DFT results

strontium bromoiodide (SrIBr) in #129, at a pressure of 1.5 GPa / PBE+D3 / volume 36.6 Å³ per atom
ScNbO4 in P-4m2 / GGA-PBE (remark: doubtful: it includes the strain energy of another functional's geometry) / energy of formation -2.95 eV per atom